Calculated properties

According to B3LYP-D4/C-PCM with 12 explicit outer waters, the monocation [Hg(C2H3N3)(OH)(H2O)2]⁺ in water solution (seesaw, singlet, ligand bound by 1 ring N, protonated at ring N; ligand, in any protonation state: 1,2,4-triazole) has a mean bond length from Hg to the ligand's ring N of 2.093 Å, a mean bond length from Hg to hydroxide of 2.020 Å, a mean bond length from Hg to water of 2.682 Å, a number of hydrogen bonds donated to the outer waters of 6 and a number of hydrogen bonds accepted from the outer waters of 3.